DFT results

cubic Cl12 Cs4 Pb3 Sn1 (Im-3m); MACE-MPA-0 (machine-learned potential) (remark: doubtful: the cell and its end members may not have kept one structure); ΔH_mix relative to CsPbCl3 (Pm-3m) and CsSnCl3 (Pm-3m): 1.422 meV/atom